| formula | space group | system | method | result |
|---|---|---|---|---|
| Y2Rh3Ge | R-3m, no. 166 | - | hybrid DFT (HSE06) | average DOS within approximately ±0.4 eV of the Fermi level 0.402 states/eV per atom |
| Mo3VS5Se3 | P3m1, no. 156 | neutral Va_{Mo} (site 3 of 3), 36-atom cell, chemical potentials of the pure elements | r²SCAN+D3(BJ) | defect formation enthalpy ΔHf 6.07 eV |
| Mg2SnZnO4 | Pm, no. 6 | neutral Zn_{Mg} (site 1 of 2), 32-atom cell, chemical potentials of the pure elements | r²SCAN+rVV10 | defect formation enthalpy ΔHf 2.48 eV |
| Ba2AuIn4Ge3 | P-4m2, no. 115 | Hg_{In} (site 3 of 3), 25% Hg-doped | rev-vdW-DF2 | average DOS within approximately ±0.4 eV of the Fermi level 0.446 states/eV per atom |